Calculated properties

- orthorhombic Hf5C4N (space group No. 71), (010) surface plane, 6.9 Å film: r²SCAN E_surf 1.87 J/m^2
- tetragonal SrPd2Ge2 (space group No. 139), (100) surface plane, 8.7 Å film: PET-OMat-S (machine-learned potential) E_surf 0.75 J/m^2
- monoclinic Ag2In3 (space group No. 12), (100) surface plane, 4.5 Å film: MACE-MPA-0 (machine-learned potential) E_surf 0.43 J/m^2
- orthorhombic CaMgGe (space group No. 62), (001) surface plane, 4.1 Å film: MS-B86bl (remark: doubtful: it includes the strain energy of another functional's geometry) E_surf 0.72 J/m^2